Formula & Symmetry & System & Theory & Remark & Result \\
\hline
gaseous BOI & - & name: iodooxoboron & ωB97X-D3(BJ) & - & zero-point energy 0.199 eV \\
H-free amorphous silicon oxycarbide with 9 at.% C (Si42C10O64 model) & - & one CO molecule, transition-state structure in the ring of 9 Si and 9 O forming one cell's limiting constriction, whose centre lies 2.43 Å from the nearest atom of the undistorted network, shortest contact 2.55 Å from guest C to host O & r²SCAN+rVV10 & the glass is a bond-switching model; for the intact gas, which may also react with the glass & Bader charge of the molecule -0.01 e; bond length in the molecule 1.139 Å; largest displacement of an atom of the glass 0.19 Å; strain energy of the glass 0.11 eV \\
single Zn atom on freestanding monolayer 1H-MoS2 with one Mo and three adjacent S atoms removed from the upper face & - & landing site when arriving from above, periodic 77-atom sheet & HSE06+rVV10 on r²SCAN+rVV10 geometries & - & highest filled level relative to the vacuum (on the atom's side) -6.16 eV; lowest empty level relative to the vacuum (on the atom's side) -5.11 eV \\
a-InGaZnO (In:Ga:Zn = 3:1:2) & - & O atom (bonded to 3 In and 1 Zn; 2.85 Å from the defect) at interstitial H (charge -1; as H on metal; nearest metals In at 1.8 Å, Ga at 2.2 Å, Zn at 2.3 Å, In at 3.1 Å and In at 3.3 Å) & r²SCAN & not checked against measurements; a learned potential made the glass; usually not the lowest form at this charge; without the cell's charged background, about 0.2 eV higher per unit of positive charge; with the core hole its sign may differ & initial-state O 1s binding-energy shift (relative to its element's mean in the defect-free film) -0.14 eV; initial-state O 1s binding-energy shift (relative to the same atom without the defect) -0.36 eV \\
ZnO (zinc oxide) & - & Li–Sn defect pair (LiZn–SnZn), charge +1, atom: Sn with 5 O at 1.97 to 2.15 Å, part of the defect & r²SCAN ΔSCF & such values missed their lab check, which had only other elements & core-level Sn 3d binding-energy shift (relative to Sn on Zn's site at charge +2) -0.99 eV; initial-state part of the Sn 3d shift (relative to Sn on Zn's site at charge +2) -1.08 eV; final-state (screening) part of the Sn 3d shift (relative to Sn on Zn's site at charge +2) 0.09 eV \\
a-InGaZnO (In:Ga:Zn = 1:3:6) & - & O atom (bonded to 2 In, 1 Ga and 1 Zn; 3.34 Å from the defect) at an O vacancy holding two H (charge +2; as one H on metal and a hydroxyl; the missing O was bonded to 1 In, 1 Ga and 1 Zn; nearest metals Ga at 2.1 Å, Zn at 2.5 Å, In at 2.7 Å, Zn at 3.3 Å and Ga at 3.5 Å) & HSE06 on r²SCAN geometries & such values missed their lab check; a learned potential made the glass & quadrupole coupling C_Q of ¹⁷O 4.70 MHz \\
methylated amorphous SiO2 as a model for SiOCH, with 2.8 Si–CH3 nm⁻² and 1.4 OH nm⁻² & - & bis(ethylcyclopentadienyl)ruthenium adsorbed on a full inhibitor layer of (dimethylamino)dimethyl(octyl)silane (bound by SiMe2(nOct)(NMe2) + H* → SiC10H23* + C2H7N; 0.7 per nm²), surface cell area 1.45 nm² & transition-state theory on rev-vdW-DF2//r²SCAN+rVV10 & not checked against measurements; one patch of a glass that a learned potential made; the slab may have a lower form; with estimated vibrations & log10 of the rate constant of molecular desorption in s⁻¹ (150 °C) 12.2 \\
gas-phase Ti(NCO)3⁺ production via e⁻ + Ti(NCO)4 → Ti(NCO)3⁺ + NCO + 2e⁻ & - & - & PBE0-D3(BJ)//ωB97X-D3(BJ) & not checked against measurements & thermochemical threshold energy at 0 K 12.34 eV \\
the gas-phase ion-pair formation e⁻ + SnCl2(OEt) → SnCl(OEt)⁺ + Cl⁻ + e⁻ & - & - & B2GP-PLYP-D3(BJ)//ωB97X-D3(BJ) & not checked against measurements & thermochemical threshold energy at 0 K 7.49 eV \\
two-atom system of uncharged B and Zr in free space & - & lowest electronic state found, relative to the separated-atom limit & scalar-relativistic MP2 & not checked against measurements & interaction energy (0.4 Å apart) 848.2 eV; interaction energy (0.45 Å apart) 614.0 eV; interaction energy (0.5 Å apart) 455.1 eV; interaction energy (0.6 Å apart) 265.7 eV; interaction energy (0.7 Å apart) 161.8 eV; interaction energy (0.8 Å apart) 98.54 eV \\
low-density amorphous InGaZnO4 (5.24 g/cm³) & - & Zn atom (bonded to 4 O at 1.92 to 2.16 Å), non-defective cell, melt-quench realization 8 & r²SCAN & such values missed their lab check; a learned potential made the glass; the sign means little, as η is near 1 & quadrupole coupling C_Q of ⁶⁷Zn -19.7 MHz; field-gradient asymmetry η 0.93 \\
polar orthorhombic (Pca21) Hf0.5Zr0.5O2 with Y on 6.25% of the cation sites and compensating vacancies on 1.56% of the O sites & - & clamped to the polar phase's (111) plane at +2% biaxial strain, in its own lowest orientation, one quasi-random Hf15Zr15Y2O63 cell & HSE06 on r²SCAN+rVV10 geometries & not checked against measurements & highest filled level relative to the polar Pca21 film's (aligned at the anions) 0.00 eV; lowest empty level relative to the polar Pca21 film's (aligned at the anions) 0.00 eV \\
a-InGaZnO (In:Ga:Zn = 4:1:1) & - & O atom (bonded to 2 In and 1 Ga; 3.14 Å from the defect) at interstitial H (charge +1; as a hydroxyl; nearest metals In at 2.4 Å, In at 2.8 Å, In at 2.8 Å, In at 2.9 Å and Ga at 3.0 Å) & r²SCAN & not checked against measurements; a learned potential made the glass; without the cell's charged background, about 0.2 eV higher per unit of positive charge; with the core hole its sign may differ & initial-state O 1s binding-energy shift (relative to its element's mean in the defect-free film) -0.03 eV; initial-state O 1s binding-energy shift (relative to the same atom without the defect) 0.12 eV \\
Mo(110) slab with a p(2×1) array of O adatoms in threefold-coordinated hollows (½ monolayer) & - & C atom (in C2H5O; bonded to 3 H and C) of reacted SiMe3(OEt) (split into C3H9Si (on O) and C2H5O (on Mo)), surface concentration Γ = 0.89 nm⁻² & PBEsol ΔSCF on r²SCAN+rVV10 geometries & its lab check passed, but had no case like this; other products may be lower & core-level C 1s binding energy (from the Fermi level, calibrated to one measured line) 284.96 eV \\
AlMe2Cl on clean GaSb(110) & - & associative (non-dissociative) adsorption at 0.63 nm⁻² & RPBE-D3//r²SCAN+rVV10 & the same calculation in r2SCAN+rVV10 missed its lab check; counts from the monomer, though the vapour can be largely dimers & adsorption energy (negative if bound) -1.14 eV \\
Al2O3-on-GaN heterostructure with (0001) substrate orientation & - & Al atom (bonded to 4 O at 1.74 to 1.85 Å; 2.1 Å from the defect's centre; 4.1 Å into the amorphous Al2O3 from the interface at the Ga face (0001) of GaN) at an O vacancy (charge +2; 3.6 Å into the amorphous Al2O3 from the interface at the Ga face (0001) of GaN) in a stack & PBEsol ΔSCF on HSE06 geometries & atoms' shifts narrowly missed their lab check; one small model of the interface; the glass has partly ordered; includes a wider rearrangement of the stack; the frozen core made Al's shifts 12% off in test molecules & core-level Al 2p binding-energy shift (relative to the mean line inside the amorphous Al2O3 without the defect) 1.18 eV; initial-state part of the Al 2p shift (relative to the mean line inside the amorphous Al2O3 without the defect) 1.21 eV; final-state (screening) part of the Al 2p shift (relative to the mean line inside the amorphous Al2O3 without the defect) -0.03 eV \\
few-layer H-MoTe2 (3 layers, AbA CaC AbA stacking order) & - & anion positions in capital letters, lowest atomic plane first & rev-vdW-DF2 & not checked against measurements & spacing between the facing atomic planes of layers 1 and 2 (from the bottom) 3.442 Å; spacing between the facing atomic planes of layers 2 and 3 (from the bottom) 3.442 Å \\
3C-SiC & F-43m & Au on Si's site & HSE & spin-orbit coupling matters here, and is left out; less sure for a partly filled d or f shell; a charge may not be stable & transition level above valence band (+2/+1) 0.08 eV; transition level below conduction band (+2/+1) 2.15 eV; transition level above valence band (-1/-2) 2.18 eV; transition level below conduction band (-1/-2) 0.04 eV \\
HI surface species on a NbSi2(10-12) slab with silicon termination & - & - & detailed balance with unit sticking on optB88-vdW//rev-vdW-DF2 & the same calculation in rev-vdW-DF2 missed its lab check on binding energies & log10 of the desorption rate constant in s⁻¹ (200 °C) 11.3; log10 of the desorption rate constant in s⁻¹ (300 °C) 11.9; log10 of the desorption rate constant in s⁻¹ (400 °C) 12.2 \\
cubic boron nitride & - & C in an interstitial position (C(i)), defect charge +1, spin moment 1 μB, 1×10²⁰ defects per cm³, phonon-electron scattering not included & r²SCAN + T-matrix and Boltzmann transport & this method missed its lab check on dopants that give free carriers; the defect's scattering is probably a little low; leaves out scattering by the defect's spin or reorientation & lattice thermal conductivity at 200 K 715 W/(m K); lattice thermal conductivity at 400 K 309 W/(m K); lattice thermal conductivity at 600 K 249 W/(m K) \\
H/Si(100)-(2×1) (1 H per dimer atom) vs a-SiO2 (OH density 4.1 nm⁻²) & - & initial uptake of RuO4 with no inhibitor, gas-phase precursor at a pressure of 10 Pa & transition-state theory on optB88-vdW//r²SCAN+rVV10 (no better than guessing on published processes) & r2SCAN+rVV10 missed its lab check on sticking probabilities; first steps on ideal surfaces, not a film's selectivity; one patch of a glass that a learned potential made; the limits are for a further step that takes 1 s or no time; the slab has a lower form; this approach missed its lab check on selectivity; uptake on H-terminated Si may be too high & lower limit of log10 of the uptake rate on H-terminated Si over that on SiO2 (150 °C) 10.1; lower limit of log10 of the uptake rate on H-terminated Si over that on SiO2 (250 °C) 9.0; lower limit of log10 of the uptake rate on H-terminated Si over that on SiO2 (350 °C) 8.2; upper limit of log10 of the uptake rate on H-terminated Si over that on SiO2 (150 °C) 22.2; upper limit of log10 of the uptake rate on H-terminated Si over that on SiO2 (250 °C) 21.1; upper limit of log10 of the uptake rate on H-terminated Si over that on SiO2 (350 °C) 20.3 \\
dissociative electron capture by GeF2(NH2) in the gas phase giving GeF2 + NH2⁻ & - & - & CCSD(T)//ωB97X-D3(BJ) & not checked against measurements & thermochemical threshold energy at 0 K 0.63 eV \\
(110) ZnF2 surface & - & reaction Zn(CO)* + 2 F* → Zn vacancy + ZnF2(CO)(g) at a top Zn atom (originally bonded to 5 F), 1.65 nm² supercell & rev-vdW-DF2//r²SCAN+rVV10 & not checked against measurements & desorption energy of the etch product 3.47 eV \\
a-InGaZnO (In:Ga:Zn = 1:1:2) & - & O atom (neighbours Ga at 1.80 Å (which has 4 O), Ga at 1.84 Å (4 O), Zn at 2.07 Å (4 O)), melt-quench model no. 2, without defects, 1 eV smearing, energy calibration from the experimental ZnO peak position & LAK with a full core hole on r²SCAN geometries & such values missed their lab check; a learned potential made the glass & onset of the O K-edge absorption (where the cross-section reaches 0.25 Mb) 532.53 eV; centroid of the O K-edge absorption (over 528 to 548 eV) 538.54 eV; peak energy of the O K-edge absorption (1st of 2 peaks) 536.3 eV; peak energy of the O K-edge absorption (2nd of 2 peaks) 539.5 eV \\
monoclinic hafnium oxide & - & Ti-on-Hf substitution (TiHf), charge -2, spin 1, about C1 symmetry, nucleus: Hf with 7 O at 2.06 to 2.25 Å, 4.02 Å from the atom with the most spin & HSE & hardly checked against measurements for such a metal; the isotropic part lacks core polarization & principal ¹⁷⁷Hf hyperfine value (smallest in size) 2.02 MHz; principal ¹⁷⁷Hf hyperfine value (middle in size) 2.07 MHz; principal ¹⁷⁷Hf hyperfine value (largest in size) 2.60 MHz \\
LuIrSi & Pnma & geometry optimized at the r²SCAN level, axis convention b < a < c & r²SCAN with spin–orbit coupling + Boltzmann transport with a constant relaxation time & the same calculation in r2SCAN missed its lab check on Hall coefficients for a constant mean free path; the mean Hall coefficient's sign depends on the scattering that is assumed & ordinary weak-field Hall coefficient at 295 K (negative if electron-like) (field along a) 6.11 ×10⁻¹⁰ m³/C; ordinary weak-field Hall coefficient at 295 K (negative if electron-like) (field along b) 2.26 ×10⁻¹⁰ m³/C; ordinary weak-field Hall coefficient at 295 K (negative if electron-like) (field along c) -3.94 ×10⁻¹⁰ m³/C; ordinary weak-field Hall coefficient at 295 K (negative if electron-like) (averaged over directions) 1.48 ×10⁻¹⁰ m³/C \\
Cu (copper) & Fm-3m & Rh_Cu-O_i pair, 4.06 Å pair in a 108-site cell, 1 host atom common to both first shells, O–Cu coordination number 6 & r²SCAN & - & change in the relaxation volume on pairing 0.0 Å³; largest displacement of a host atom 0.21 Å; Bader charge of Rh -0.43 e; shortest Rh-Cu distance 2.51 Å; displacement of Rh off the lattice site 0.05 Å; Bader charge of O -1.14 e \\
a-Al2O3 with 7.2 F/nm² & - & reaction [C6H7N]* + MoO2Cl2 → [C6H7N]·MoO2Cl2 at a full inhibitor layer of aniline (bound by aniline → aniline*; 0.9 per nm²), surface cell area 1.11 nm² & rev-vdW-DF2//r²SCAN+rVV10 & not checked against measurements; one patch of a glass that a learned potential made; the slab has a lower form & transition-state energy (relative to the separated reactants) 0.59 eV; activation barrier (from the adsorbed state) 1.34 eV; reaction energy (from the separated reactants to the adsorbed products) 0.57 eV; reaction energy (from the separated reactants to the separated products) 1.39 eV \\
polar orthorhombic (Pca21) HfO2 with Y on 12.5% of the cation sites and compensating vacancies on 3.12% of the O sites & - & (111) film at 0% biaxial strain, one quasi-random Hf28Y4O62 cell & GGA-PBEsol & not checked against measurements & lattice constant a 5.231 Å; lattice constant b 5.064 Å; lattice constant c 5.111 Å \\
one Al atom on free-standing monolayer 1T-HfS2 with one S vacancy in the upper face & - & - & rev-vdW-DF2 on r²SCAN+rVV10 geometries & not checked against measurements & barrier to pass through the sheet from where it lands (from above) 2.06 eV; barrier to pass through the sheet from where it lands (from below) 1.79 eV \\
gas-phase reaction SiCl4 + H2S → SiCl3(SH) + HCl & - & - & transition-state theory on ωB97M-V//PBE0-D3(BJ) & not checked against measurements; the barrier from the reactants' complex may be much higher & log10 of the rate per molecule in s⁻¹ under 100 Pa of the co-reactant (200 °C) -15.0; log10 of the rate per molecule in s⁻¹ under 100 Pa of the co-reactant (300 °C) -11.8; log10 of the rate per molecule in s⁻¹ under 100 Pa of the co-reactant (400 °C) -9.6 \\
a-InGaZnO (In:Ga:Zn = 2:2:1) & - & Zn atom (bonded to 4 O; 2.93 Å from the defect) at interstitial H (charge +1; as a hydroxyl; nearest metals Ga at 2.3 Å, Zn at 2.5 Å, Zn at 2.9 Å, In at 3.0 Å and In at 3.1 Å) & LAK on r²SCAN geometries & such values missed their lab check; a learned potential made the glass; the sign means little, as η is near 1 & quadrupole coupling C_Q of ⁶⁷Zn 14.0 MHz \\